Formula	Symmetry	Method	Calculated electronic band gap [eV]
Ba₂PbO₆H₆	#148	r2SCAN+rVV10	3.2